DFT results

DD-r2SCANH with spin-orbit coupling gives CuBe$_{2}$O$_{2}$F (space group No. 166) a calculated VBM–CBM gap of 4.29 eV. VASP (PBEsol with hybrid band edges) gives GaSe doped to 10^17.55 cm⁻³ with zinc and grown at 800 °C with the anion chemical potential a fraction 1 of the way from the anion-poor to the anion-rich limit (remark: in holes, at the solubility limit) a base-10 logarithm of the doping limit per cm³ of 15.65.